According to r2SCAN, the dilute limit of Si doping in A15 W has a heat of solution of silicon on the tungsten sublattice of 0.14 eV, a heat of solution of silicon on the tungsten sublattice at the solubility limit of 0.62 eV and a relaxation volume of Si on the W site of -4.6 Å3.